Task: estimate the r2SCAN result for SrPdSn2 (#62) (lattice parameters set to BaPdSn2 values).
Answer: mean nearest-neighbour (NN) spacing 2.916 Å and ⟨d⟩ from the Sr site to its 17 NNs 3.734 Å

Task: estimate the HSE06+D3 result for Ga2Si4O11 (P-1) (on the lattice of Al2Si4O11).
Answer: calculated energy band gap 5.73 eV